Simulation summary

| Crystal | Symmetry | Case | Theory | Result |
|---|---|---|---|---|
| AuPt(11-20) surface | P-6m2, no. 187 | 5.6-Å-thick slab | DFT (r2SCAN) | ⟨d_NN⟩ 2.615 Å; distance between the top and bottom atomic planes of the slab 4.142 Å; minimum nearest-neighbour distance 2.544 Å |
| GeO4Si(100) surface | Pmn21, no. 31 | 7.0-Å-thick slab | DFT (PBEsol) | electron affinity 5.8 eV |